rock-salt lithium hydride (001) surface, film thickness 4.0 Å | RPBE | CBM depth below vacuum: 1.68 eV
monoclinic Cu₃KS₂ (100) surface (C2/m), film thickness 19.8 Å | PBEsol | CBM depth below vacuum: 3.14 eV
zinc-blende SiGe (F-43m), (110) surface, 7.9 Å film, hydrogen-capped | WC | CBM depth below vacuum: 3.23 eV
orthorhombic silver thiophosphate (Ag₃PS₄) (Pmn2₁), (100) slab, film thickness 11.3 Å | HSE06@PBE | CBM depth below vacuum: 3.43 eV
SnSb₂S₂Te₂, neutral S-on-Te antisite defect (next to 3 Sb) in a sheet, in-plane strain εxx = εyy = -0.5%, 28 atoms per cell | PBEsol (remark: doubtful) | CBM depth below vacuum: 4.35 eV
cubic silver(I) oxide (111) surface, film thickness 8.1 Å | PBEsol | CBM depth below vacuum: 4.57 eV
monoclinic ordered Mg₀.₅Zn₀.₅Cl₂ (P2/m), 2D sheet, 2-layer | HSE06 | CBM depth below vacuum: 2.86 eV
silica (SiO₂), (100) thin film, roughly 13 Å in thickness, outermost O sites occupied by S | HSE06@PBE | CBM depth below vacuum: 3.30 eV
orthorhombic In₂Sc₂YN₅ (010) surface (Imm2), film thickness 9.2 Å | LDA | CBM depth below vacuum: 3.29 eV
R8 silicon (10-11) surface (R-3), 19.6 Å thick hydrogen-passivated film | HSEsol | CBM depth below vacuum: 3.94 eV
zinc-blende mercury telluride (110) surface, film thickness 11.8 Å | HSE06 | CBM depth below vacuum: 4.46 eV; vs lab value: HgTe (F-43m): electron affinity = 5.5 eV
GaAlTe2 (P3m1), sheet, 2 layers | HSE06@PBE (remark: doubtful) | CBM depth below vacuum: 3.28 eV